Calculated properties

Task: estimate the scalar-relativistic r2SCAN result for a two-atom system of uncharged Ag and La in free space (positive sign corresponds to δ+ on La, lowest electronic state obtained).
Answer: dipole moment (1.4 Å apart) 6.96 D, dipole moment (1.5 Å apart) 7.14 D, dipole moment (1.6 Å apart) 7.09 D, dipole moment (1.8 Å apart) 6.64 D, dipole moment (2 Å apart) 5.97 D and dipole moment (2.2 Å apart) 3.83 D

Task: estimate the scalar-relativistic r2SCAN result for a two-atom system of uncharged O and Hg in free space (positive sign corresponds to δ+ on Hg, lowest electronic state obtained).
Answer: dipole moment (1.1 Å apart) -0.29 D, dipole moment (1.2 Å apart) 0.70 D, dipole moment (1.3 Å apart) 1.62 D, dipole moment (1.4 Å apart) 2.42 D, dipole moment (1.5 Å apart) 3.09 D and dipole moment (1.6 Å apart) 3.64 D

Q: What does PBE0-D3(BJ) give for gaseous Nb(iBu)F4?
A: The dipole moment is 2.21 D, the HOMO energy is -8.55 eV, the computed HOMO-LUMO gap is 5.71 eV, the zero-point energy is 341.2 kJ/mol, the standard entropy at 298 K is 461 J/(mol K) and the harmonic wavenumber of the strongest infrared band is 685 cm-1.

Task: estimate the PBE0-D3(BJ) result for gaseous GaF3.
Answer: dipole moment 0.01 D, HOMO energy -11.87 eV, computed HOMO-LUMO gap 9.35 eV, zero-point energy 16.5 kJ/mol, standard entropy at 298 K 292 J/(mol K) and harmonic wavenumber of the strongest infrared band 757 cm-1

Task: estimate the ωB97M-V without VV10//ωB97X-D3(BJ) result for gaseous AlCl2(AsH3) (name: (arsine)dichloroaluminium).
Answer: dipole moment 4.65 D

Task: estimate the ωB97X-D3(BJ) result for gaseous Ta(SiHCl2)Cl4.
Answer: dipole moment 1.02 D

Q: What does ωB97M-V without VV10//ωB97X-D3(BJ) give for gaseous TiCpH (name: (cyclopentadienyl)hydridotitanium)?
A: The dipole moment is 2.55 D.

Task: estimate the ωB97M-V without VV10//ωB97X-D3(BJ) result for gaseous Ir(CO)(NH3) (name: ammine(carbonyl)iridium).
Answer: dipole moment 6.86 D